CaFeO2Cl (C2/m), Na_Ca center, substituted fraction x = 1/6
functional: PBEsol
remark: not the ground state; doubtful: the moment doesn't fit the electron count, so bands are partly filled on this k-mesh
average DOS within approximately ±0.4 eV of the Fermi level: 0.459 states/eV per atom
spin polarisation near the Fermi level: -40.00 %
net spin magnetic moment per cell: 21.91 μB
maximum local spin moment: 2.943 μB

Mo3VS4Te4 (Imm2), neutral Mo vacancy (4-fold site), 24-atom cell
functional: HSEsol
average DOS within approximately ±0.4 eV of the Fermi level: 0.174 states/eV per atom

ZrNi4Cu (F-43m), neutral Ni vacancy, 24-atom cell
functional: HSE06
average DOS within approximately ±0.4 eV of the Fermi level: 0.427 states/eV per atom

Mg2ScCu (P4mm), Zn_Mg center (4-fold site), 5% Zn doping
functional: HSE06
average DOS within approximately ±0.4 eV of the Fermi level: 0.432 states/eV per atom

Mo3N2 (R-3m), C substituting for N, 1 in 14
functional: r²SCAN
average DOS within approximately ±0.4 eV of the Fermi level: 0.488 states/eV per atom

CoAu2In2 (P3m1)
functional: HSEsol
average DOS within approximately ±0.4 eV of the Fermi level: 0.234 states/eV per atom
spin polarisation near the Fermi level: -21.78 %
maximum local spin moment: 2.025 μB

Hf4InTe8 (R-3m), neutral V_Hf center (site 2 of 2), supercell of 26 atoms
functional: r²SCAN
average DOS within approximately ±0.4 eV of the Fermi level: 0.357 states/eV per atom

TiSn3S4Te4 (C2/m), Cl_S center, substituted fraction x = 1/12
functional: HSE06
average DOS within approximately ±0.4 eV of the Fermi level: 0.266 states/eV per atom